We ran RPBE on silicon(IV) oxide in P3_121, no. 152 (α-quartz polymorph, expanded under negative hydrostatic pressure) and found that its hydrostatic stress σh (tension positive) at 0.8% average linear strain is 0.82 GPa, its hydrostatic stress σh (tension positive) at 1.4% average linear strain is 2.85 GPa, its hydrostatic stress σh (tension positive) at 2% average linear strain is 4.99 GPa, its hydrostatic stress σh (tension positive) at 4% average linear strain is 11.3 GPa, its hydrostatic stress σh (tension positive) at 6% average linear strain is 16.3 GPa and its hydrostatic stress σh (tension positive) at 8% average linear strain is 20.2 GPa.